Computed values

## dissociation of adsorbed SiClI₂ into SiClI* and I* on Si-terminated t-MoSi₂(112) (tetragonal)
rev-vdW-DF2 results
remark: not checked against measurements
reaction energy (each species adsorbed separately): -0.41 eV

## a-InGaZnO₄, O atom (of a hydroxyl; neighbours Ga at 1.92 Å (which has 4 O), In at 2.22 Å (6 O); H at 0.975 Å; 0.97 Å from the defect) at interstitial H (charge -1; as a hydroxyl; nearest metals Ga at 2.4 Å, Zn at 2.7 Å, In at 2.7 Å, Ga at 2.9 Å and Ga at 3.0 Å)
r²SCAN results
remark: not checked against measurements; a learned potential made the glass; metals trap two of the electrons, and in HSE06 such forms are almost never as stable as charge +1; includes a lasting rearrangement of the glass; without the cell's charged background, about 0.2 eV higher per unit of positive charge; with the core hole its sign may differ
initial-state O 1s binding-energy shift (relative to its element's mean in the defect-free film): 0.84 eV
initial-state O 1s binding-energy shift (relative to the same atom without the defect): 0.60 eV

## hydrogen interstitial near the heterointerface of an amorphous HfO₂ film on amorphous In₃GaZn₂O₈, amorphous HfO₂ layer, 0.1 Å away from interface 2, bonded to 1 oxygen when the charge is +1, and to 1 hafnium and 1 indium when it is -1
TASK results
remark: one site in one model; one charge is only metastable; the same calculation in HSE06 missed its lab check
transition level above valence band of amorphous In3GaZn2O8 (+1/0): 4.80 eV

## pair of neutral Os and Pt atoms in vacuum, lowest state found, φ defined by V(r) = (Z_1Z_2e²/4πε_0r)φ(r)
scalar-relativistic r2SCAN results
remark: not checked against measurements
screening function (0.45 Å apart): 0.0410
screening function (0.5 Å apart): 0.0318
screening function (0.6 Å apart): 0.0195
screening function (0.7 Å apart): 0.0125
screening function (0.8 Å apart): 0.00820
screening function (0.9 Å apart): 0.00544

## adsorbed AlCl₃ on a-Si₂N₂O with coverages of 1.7 nm⁻² NH₂, 3.4 nm⁻² OH and 3.4 nm⁻² NH, 0.85 intact molecules per nm²
HSE06-D3//r2SCAN+rVV10 results
remark: not checked against measurements; one small patch, and a learned potential made the glass; counts from the monomer, though the vapour can be largely dimers; the surface is metastable, as it has a lower form; a bond of the surface opens
adsorption energy (negative if bound): -2.38 eV

## orthorhombic molybdenum mononitride (Pnma, No. 62), cobalt incorporated on the nitrogen sublattice (Co_N), chemical-potential range limited by precipitation of the pure elements or by vacancies forming spontaneously, without other compounds as competing phases
RPBE on r2SCAN geometries results
remark: not checked against measurements; the perfect host can distort, which makes this less sure
solution energy (Mo-rich, Co from bulk Co): 3.19 eV
solution energy (N-rich, Co from bulk Co): 3.63 eV

## F interstitial in amorphous In-Zn-O (In:Zn = 2:1), fluoride bridging three In atoms when the charge is -1, In–F bonds 2.17 Å, 2.19 Å and 2.50 Å long, E_F at the conduction band bottom, F chemical potential taken from ½F₂
HISS results
remark: a learned potential made the glass; not checked against measurements; one site in one model
formation energy (charge -1): -3.20 eV

## Ga adatom on free-standing single-layer 1H-MoS₂ with a 21.8° tilt boundary of 5- and 7-fold rings containing Mo-Mo bonds, at the saddle point for penetration through the sheet
r2SCAN+rVV10 results
deformation energy of the sheet: 0.46 eV

## C atom adsorbed on the surface of a freestanding 1T-SnS₂ monolayer
HSE06 results
remark: the same atoms are lower as another defect; not checked against measurements
formation energy when neutral (from graphite): 4.57 eV

## 4-layer stack of BN in Ab Ca Bc Cb stacking, stacking listed bottom to top, anions in uppercase
r2SCAN+rVV10 results
remark: not checked against measurements
share of the conduction band minimum on layer 1 from the bottom: 32 %
share of the conduction band minimum on layer 2 from the bottom: 39 %
share of the conduction band minimum on layer 3 from the bottom: 24 %
share of the conduction band minimum on layer 4 from the bottom: 5 %

## ZnO:Ta (P6_3mc, N_Ta = 8.8×10²⁰ cm⁻³, substitutional on 2.08% of the Zn sublattice), periodic impurity array (q = 0), undoped r2SCAN latt. params., site sym. 3m, w/o SOC
LAK on r2SCAN geometries results
remark: not checked against measurements
band velocity relative to the undoped band's (corrected for the array's band folding, at the Fermi surface): 0.86
spectral weight kept by the unfolded band (at the Fermi surface): 73 %
share of the band on Ta (at the Fermi surface): 1.8 %
share of the band on the replaced atom before doping (at the Fermi surface): 0.9 %

## cubic aluminium (Fm3̄m, No. 225), aluminum vacancy at the edge dislocation with b = 1/2⟨110⟩, slip vector 1/2⟨110⟩ on (111), line sense along ⟨112⟩, one defect per 9.8 Å of dislocation length
RPBE on PBEsol geometries results
remark: the same calculation in r2SCAN missed its lab check
binding energy to the dislocation (positive if they attract): 0.20 eV

## amorphous 1:3:2 indium-gallium-zinc oxide, O atom (neighbours Zn at 1.85 Å (which has 4 O), Ga at 1.85 Å (4 O), Ga at 1.88 Å (4 O)), quenched structure 4, no defects, broadening of 1 eV, energy axis shifted so the ZnO peak matches experiment
r2SCAN with a full core hole results
remark: not checked against measurements; a learned potential made the glass
peak cross-section of the O K-edge absorption (1st of 2 peaks): 1.21 Mb
peak cross-section of the O K-edge absorption (2nd of 2 peaks): 0.43 Mb

## cyclo[CH(SiH₃)CHCHCHCH](ads) on CoSi₂(111), Si-terminated
rev-vdW-DF2 results
zero-point energy change on adsorption: 0.02 eV
net Bader charge on the adsorbate: -0.90 e
work function change on adsorption (one adsorbate per 1.12 nm²): -0.47 eV
highest harmonic wavenumber of the adsorbate: 3107 cm-1

## gaseous ZnCl2(PH3)⁺, doublet, in loosely held pieces, cation of: dichloro(phosphine)zinc
ωB97X-D3(BJ) results
remark: DFT may falsely share the charge between the ion's pieces
zero-point energy: 0.783 eV
lowest harmonic wavenumber: 32 cm-1
highest harmonic wavenumber: 2586 cm-1

## amorphous Ga-Zn oxide (Ga:Zn = 5:1), Ga atom (bonded to 4 O; 3.91 Å from the defect) at interstitial H (charge +1; as a hydroxyl; nearest metals Ga at 2.4 Å, Ga at 2.6 Å, Ga at 2.6 Å, Ga at 2.8 Å and Ga at 3.4 Å)
HSE06 on r2SCAN geometries results
remark: such values missed their lab check; a learned potential made the glass; includes a lasting rearrangement of the glass; the sign means little, as η is near 1
quadrupole coupling C_Q of ⁷¹Ga: -15.3 MHz

## reaction 3 NbSi2(s) + NbH3Cp2(g) → 4 NbC(s) + 6 SiC(s) + 13/2 H2(g)
r2SCAN+rVV10//rev-vdW-DF2 results
remark: this method missed its lab check, putting depositions too far uphill
electronic reaction energy: -4.55 eV
reaction free energy with each gas at 1 bar (200 °C): -8.54 eV
reaction free energy with each gas at 1 bar (300 °C): -9.11 eV
reaction free energy with each gas at 1 bar (400 °C): -9.70 eV

## tetragonal (P42/nmc) ZrO2 with Sc on 3.12% of the cation sites and Nb on 3.12% of the cation sites, stress-free, one quasi-random Zr30ScNbO64 cell
r²SCAN results
remark: not checked against measurements
shortest edge of the pseudocubic cell: 5.088 Å
middle edge of the pseudocubic cell: 5.089 Å
longest edge of the pseudocubic cell: 5.225 Å

## WSSe/WSSe bilayer (AbA BcB, bottom layer S-W-Se, top layer Se-W-S, both read upward), stacking order: bottom → top, anions: uppercase, doping: symmetric dual gate, carrier temperature: 300 K, geometry: fixed
rev-vdW-DF2 with spin-orbit coupling results
remark: not checked against measurements
share of the carriers on layer 1 from the bottom with 3×10¹³ holes per cm²: 0.44
share of the carriers on layer 2 from the bottom with 3×10¹³ holes per cm²: 0.56
share of the carriers on layer 1 from the bottom with 1×10¹³ holes per cm²: 0.36
share of the carriers on layer 2 from the bottom with 1×10¹³ holes per cm²: 0.64
share of the carriers on layer 1 from the bottom with 0.3×10¹³ holes per cm²: 0.26
share of the carriers on layer 2 from the bottom with 0.3×10¹³ holes per cm²: 0.74

## amorphous 2:3:1 indium-gallium-zinc oxide, H atom (neighbours Ga at 1.78 Å (which has 4 O), In at 1.85 Å (5 O); nearest O at 2.54 and 2.60 Å) at an O vacancy holding two H (charge 0; as two H on metals; the missing O was bonded to 1 In and 2 Ga; nearest metals Ga at 1.8 Å, In at 2.1 Å, Ga at 2.5 Å, Zn at 3.3 Å and Ga at 3.4 Å)
HSE06 on r2SCAN geometries results
remark: such values missed their lab check, which had only other elements; a learned potential made the glass
quadrupole coupling C_Q of ²H: 0.064 MHz
field-gradient asymmetry η: 0.26

## the gas-phase reaction Si(OCH3)3(CH2CH2CH3) + C6H5OH → Si(OCH3)2(OC6H5)(CH2CH2CH3) + CH3OH, second reactant: a molecular model of a phenolic hydroxyl; surface modeled: an oxidised carbon mask, or a resist
PW6B95-D3(BJ)//ωB97X-D3(BJ) results
remark: not checked against measurements
reaction enthalpy at 298 K: -3.2 kJ/mol

## aqueous conversion of [Sn(OH)(H2O)5]³⁺ (octahedral, singlet) to [Sn(OH)(H2O)6]³⁺ (pentagonal bipyramidal, singlet), water gained or lost referenced to the liquid
PBE0-D3(BJ)/SMD//B3LYP-D4 with no outer waters results
remark: not checked against measurements
standard Gibbs energy change at 25 °C: 10.2 kJ/mol

## surface step NH₂* + O* → NH* + OH* on the (211) face of iridium
harmonic transition-state theory on optB88-vdW//rev-vdW-DF2 results
remark: the same calculation in rev-vdW-DF2 missed its lab check on barriers; the barrier may be too low, as DFT didn't follow the whole path; a much lower path may exist
log10 of the forward rate constant in s⁻¹ (200 °C, per site at unit coverages): -5.6
log10 of the forward rate constant in s⁻¹ (300 °C, per site at unit coverages): -2.5
log10 of the forward rate constant in s⁻¹ (400 °C, per site at unit coverages): -0.2
log10 of the backward rate constant in s⁻¹ (300 °C, per site at unit coverages): 0.3

## rutile-type TiO₂, (101) film at -2% biaxial strain, space group P21/c, the ideal rutile cell's axes
LDA results
remark: the same calculation in PBEsol on the r2SCAN+rVV10 structure missed its lab check
optical permittivity along a: 7.61
optical permittivity along b: 7.52
optical permittivity along c: 8.76

## gas-phase reaction Zr(CF3)(NMe2)3 → Zr(NMe2)3 + CF3
a collision-limit estimate on PBE0-D3(BJ) results
remark: not checked against measurements
log10 of an upper bound on the high-pressure rate constant in s⁻¹ (200 °C): -15.8
log10 of an upper bound on the high-pressure rate constant in s⁻¹ (300 °C): -9.7
log10 of an upper bound on the high-pressure rate constant in s⁻¹ (400 °C): -5.4

## gas-phase dissociation Ge(CH2SiMe3)Cl3⁻ → GeCl3 + CH2SiMe3⁻
ωB97M-V//ωB97X-D3(BJ) results
remark: not checked against measurements
dissociation energy at 0 K: 3.86 eV

## SiH₄/TiN(111) (Ti-terminated, clean), coverage 1.08 per nm², reacted: split into SiH2 (on Ti) and 2 × H (on Ti), 2 Si-H bonds opened
vdW-DF2 results
remark: the program warned about an electronic state; may include a change of the slab's magnetic state
shortest bond from adsorbate Si to surface Ti: 2.51 Å

## GeS₂ (amorphous), one Ar atom, at the transition state in the bottleneck of one simulation cell, centered 2.34 Å from the nearest atom of the unperturbed glass, shortest contact Ar···S 3.11 Å
r2SCAN+rVV10 results
remark: a learned potential made the glass; what the saddle joins is unconfirmed; the barrier is only a lower bound for its path
harmonic wavenumber of the guest with the glass held still (highest mode): 160 cm-1
harmonic wavenumber of the guest with the glass held still (2nd highest mode): 70 cm-1

## gaseous SiMe(NMe2)2, name: bis(dimethylamido)(methyl)silicon
ωB97X-D3(BJ) results
Hirshfeld charge on the Si atom: 0.29 e
Hirshfeld charge on the methyl ligand: -0.09 e
least positive Hirshfeld charge on one dimethylamido ligand: -0.12 e
most positive Hirshfeld charge on one dimethylamido ligand: -0.08 e
Hirshfeld spin population on the Si atom: 0.66
Hirshfeld spin population on the methyl ligand: 0.11

## La-doped, O-deficient tetragonal Hf₀.₅Zr₀.₅O₂ (P42/nmc) with La on 6.25% of cation sites and compensating vacancies on 1.56% of O sites, in-plane cell vectors of the polar phase's (111) plane scaled by 0% biaxial strain, own orientation of lowest energy, one special quasi-random Hf₁₅Zr₁₅La₂O₆₃ cell
r2SCAN+rVV10 results
remark: the tetragonal cell is distorted, and is tetragonal only on average
effective coordination number of O: 3.3
mean bond length of O: 2.151 Å

## complex of one oxygen vacancy and 2 hydrogen atoms near the a-Al₂O₃/a-InGa₃Zn₂O₈ interface, 4.9 Å from interface 1 on the amorphous InGa₃Zn₂O₈ side
HISS results
remark: one site in one model; shallow levels aren't counted; the passivant doesn't stay bonded at the defect; a nearby site is lower; a lower state of another sort isn't counted; includes a wider rearrangement of the stack
stable charge with the Fermi level at the VBM of amorphous InGa3Zn2O8: 4 e
stable charge with the Fermi level at the CBM of amorphous InGa3Zn2O8: 2 e

## a-Ga₂O₃, O atom (bonded to 3 Ga at 1.86 to 1.95 Å) (the 2nd highest in coupling of 3 such), defect-free, melt-quenched sample 1
r²SCAN results
remark: such values missed their lab check; a learned potential made the glass
quadrupole coupling C_Q of ¹⁷O: 5.82 MHz
field-gradient asymmetry η: 0.73